Computed values

Calculations on BaPtCu (P63/mmc) with DFT-r2SCAN yield a volume of 24.6 Å³/atom.
Calculations on the (100) surface of SnS2Cl2 (P21/c) with r²SCAN+rVV10 yield a semilocal ionisation energy of 7.32 eV and a semilocal electron affinity of 5.42 eV.
Calculations on GaAlS3 (Cmc21) with r²SCAN+rVV10 yield a density of 3.28 g/cm³ and a cohesive energy of 4.24 eV/atom.
Calculations on K2PdH6 (Fm-3m) with r²SCAN+rVV10 yield a net moment of 0.00 μB/atom.
With DFT-r2SCAN, we obtain for MgRh2Ge (Fm-3m) an energy of formation of -0.64 eV/atom.
With r²SCAN+U, at the ground state's structure, we obtain for Rb6Sr3P4S16 (I-4c2) an estimated depth of Eu²⁺'s 5d level below the conduction band of 1.13 eV.
With DFT-r2SCAN, we obtain for La2LuScO6 (R3) a shear modulus of 70 GPa and a Young's modulus of 179 GPa.
With the learned potential PET-MAD, at its own relaxed structure and not DFT's, we obtain for K2Cu9S6 (P422) a volume, as a learned potential alone relaxes it of 16.83 Å³ per atom, a formation energy, as a learned potential alone relaxes it of -0.477 eV per atom and an energy above rivals, as a learned potential alone relaxes it of 21 meV per atom.
Calculations on Heusler Fe2TiSi with DFT-r2SCAN yield an energy of formation of -0.53 eV/atom.
Calculations on KEuO2 (R-3m) with DFT-r2SCAN yield a calculated band gap of 0.26 eV.
Calculations on BaMg3SnBiF (P4/nmm) with DFT-r2SCAN yield an energy of formation of -1.31 eV/atom.
Calculations on the (100) facet of rocksalt scandium monoantimonide with r²SCAN+rVV10 yield a work function of 4.33 eV.
With VASP (PBEsol with hybrid band edges), we obtain for GaSe, doped with 10^17.5 cm⁻³ Be, grown at 600 °C with anion share 1 a log10 of the holes per cm³ of 13.68, a log10 of the compensating charge per cm³ of 17.14, a log10 of the solubility per cm³ of 16.45 and a supersaturation of 0.321 eV.
With DFT-r2SCAN, we obtain for CoIr6Al (Fm-3m) a calculated band gap of 0.00 eV.
Calculations on cubic barium zirconium oxide with DFT-r2SCAN yield a hole self-trapping energy of 0.35 eV and a depth of the self-trapped hole's level of 1.35 eV.
Calculations on InAs: the InAs(110) surface with 1 O and 1 Si added, structure 554baa with our DFT code (PBEsol) yield an energy from the start of 1.29 eV.
With r²SCAN+rVV10, we obtain for antifluorite rubidium(I) oxide an energy of formation of -1.12 eV/atom. Experiment gives Rb2O (Fm-3m) a formation enthalpy of -330 kJ/mol, or -1.14 eV/atom (antifluorite, 298 K).
Calculations on the (110) facet of Tl2AlSe2Br (Cccm) (another termination) with r²SCAN+rVV10 yield a surface energy of 0.24 J/m2.
With DFT-r2SCAN, we obtain for SrCd2Br6 (Pbcn) a density-of-states mass of the electrons of 0.32 mₑ, an electron mass in the lightest direction of 0.33 mₑ, an electron mass in the heaviest direction of 0.34 mₑ, an electrons' distance to the next band at their edge of 0.55 eV, a density-of-states mass of the holes of 6.89 mₑ and a hole mass in the lightest direction of 1.31 mₑ.
With DFT-r2SCAN, we obtain for LaRuGe (P4/nmm) a volume of 22.2 Å³/atom.
With r²SCAN+rVV10, we obtain for the (112) facet of Cs2YbI2Br2 (I4/mmm) (remark: may be polar) a surface energy of 0.45 J/m2.
With DFT-r2SCAN, we obtain for Ag2NiO2 (C2/m) an energy of formation of -0.61 eV/atom.
With r²SCAN+rVV10, we obtain for Ag3ICl2 (Cmcm) a calculated least direct gap of 1.53 eV.
With r²SCAN+rVV10, we obtain for the (010) facet of Hf2Ge3Se (Cmcm) a work function of 4.77 eV.
With r²SCAN+rVV10, we obtain for LiBiMgCl6 (R3) an energy of formation of -1.75 eV/atom.
With DFT-r2SCAN, we obtain for Er2Co2Tl (Cmmm) (remark: 4f moments left out) a net moment of 0.00 μB/atom.
With DFT-r2SCAN, we obtain for yttrium oxysulphate (Y2O2(SO4)) (C2/c) a density of 4.79 g/cm³, an energy above competing phases of -56 meV/atom and a cohesive energy of 6.09 eV/atom.
With DFT-r2SCAN, we obtain for yttrium vanadate (YVO4) (I41/amd) an energy of formation of -3.29 eV/atom.
With DFT-r2SCAN, we obtain for NaSrPd4 (Cmmm) a density of 7.31 g/cm³, a cohesive energy of 3.57 eV/atom and a states at Fermi level of 0.459 per eV per atom.
Calculations on YCo2Al2C (P4/mmm) with DFT-r2SCAN (remark: the magnetic order is undecided) yield a net moment of 0.29 μB/atom.
With our DFT code (r²SCAN), we obtain for InSe (dopant: P, doping density: 10^17.45/cm³, growth: 650 °C at anion share 1) (remark: in holes, at the solubility limit) a log10 of the doping limit per cm³ of 16.83.
Calculations on SiH3OH on a Ge–Ge dimer of Si(100) at −1% strain with CCSD(T) embedded in MP2 yield a binding energy of the intact molecule of 0.611 eV, a barrier to moving the hydrogen of 0.486 eV, a binding energy of the split molecule of 2.18 eV and an energy released on splitting of 1.57 eV.